gaseous Ni(OH)(iPr-amd)⁺, cation of: (N,N'-diisopropylacetamidinato)(hydroxo)nickel | ωB97M-V//ωB97X-D3(BJ) (remark: a ground state's spin is unsure) | GS spin multiplicity: 4
monoclinic ZrO2 (space group P21/c), N on O's site, on the O site with 3 Zr neighbours at a mean 2.09 Å, net spin 1 μB at charge +4 and 0 μB at charge +3, in a metastable form at charge +4 | DD-r2SCAN (remark: it has rearranged away from the named sites; one charge is never the lowest (negative U); the spin is unsure; such values missed their lab check) | reorganisation energy λ for q = +4, starting at the q = +3 equilibrium geometry: 1.38 eV | Huang–Rhys factor S for relaxation in charge state +4 from the geometry of charge state +3: 27 | ħΩ (charge +4, +4/+3 configuration coordinate): 46 meV | reorganisation energy λ for q = +3, starting at the q = +4 equilibrium geometry: 1.35 eV | Huang–Rhys factor S for relaxation in charge state +3 from the geometry of charge state +4: 28 | ħΩ (charge +3, +4/+3 configuration coordinate): 43 meV
a-In-Ga-O (cation ratio In:Ga = 1:2), O atom (bonded to 1 In and 2 Ga; 2.69 Å from the defect) at an O vacancy holding one H (charge -1; as H on metal; the missing O was bonded to 3 Ga; nearest metals Ga at 1.6 Å, In at 2.2 Å, Ga at 2.3 Å, Ga at 2.9 Å and Ga at 3.4 Å) | r2SCAN (remark: such values missed their lab check; a learned potential made the glass; metals trap two of the electrons, and in HSE06 such forms are almost never as stable as charge +1; the sign means little, as η is near 1) | electric quadrupole coupling constant C_Q of the O-17 nucleus: -5.60 MHz | electric field gradient asymmetry parameter: 0.92
rock-salt magnesium monoxide, nearest-neighbor Al_Mg–B_Mg pair, charge +1, spin 1/2, about Cs symmetry, nucleus: O with 1 B at 1.53 Å and 5 Mg at 2.09 to 2.39 Å, 1.53 Å from the atom with the most spin, mean of 2 alike | DD-PBE0 on HSE06 geometries | isotropic hyperfine parameter a for ¹⁷O: -62.1 MHz | ¹⁷O anisotropic HFCC A_aniso (A∥ = A_iso + 2A_aniso): -6.53 MHz | ¹⁷O quadrupole coupling constant: -4.26 MHz | atomic spin population (Voronoi partitioning): 0.046 electrons